CsEuS2 (space group P63/mmc)
functional: rMS-RPBEl
net moment: 1.50 μB/atom

Ag3SO4F (space group P-43m)
functional: HISS
theoretical band gap: 3.55 eV

Cu2ZnO4 (space group I4_1/amd)
functional: r²SCAN
lowest optical phonon at the zone centre (negative if imaginary): 89.34 cm⁻¹
mean lattice thermal conductivity at 300 K: 23.43 W/(m K)
lattice thermal conductivity across the c axis at 300 K: 32.01 W/(m K)
lattice thermal conductivity along the c axis at 300 K: 6.276 W/(m K)
mean lattice thermal conductivity at 300 K with a single isotope of each element: 24.33 W/(m K)

RbTlTe (space group R3m)
functional: r²SCAN
mean electron mass: 0.41 m_e

Na5HBr3F (space group Cm)
functional: HSE
volume: 22.0 Å³/atom

NiCo (space group Pm-3m)
functional: HISS
theoretical band gap: 0.00 eV

B7NSb6 (space group R3)
functional: PET-OMat-S+D3(BJ) (machine-learned potential)
energy of formation: 0.39 eV/atom

KIBr2 (space group R-3m)
functional: GGA-PBEsol
hole mass (harmonic mean over directions): 1.202 m_e
elastic constant C11: 16.00 GPa
elastic constant C12: 12.69 GPa
elastic constant C13: 5.86 GPa
elastic constant C33: 14.24 GPa